| compound | symmetry | functional | remark | ΔE_mix vs. P-6m2 WN and P-6m2 WP [meV/atom] |
|---|---|---|---|---|
| W6P5N | P-62m | vdW-DF2 | doubtful: it includes the strain energy of another functional's geometry | 93.72 |